Within PBEsol on HSE06 geometries, O on N's site next to Si on B's site in BN (F-43m) (charge +1, spin 1/2, about Cs symmetry) (remark: this charge is never the stable one) is found to have a N↑ − N↓ summed over all B atoms of 0.55 electrons, a N↑ − N↓ summed over all N atoms of 0.19 electrons, a N↑ − N↓ summed over all O atoms of 0.11 electrons and a N↑ − N↓ summed over all Si atoms of 0.15 electrons.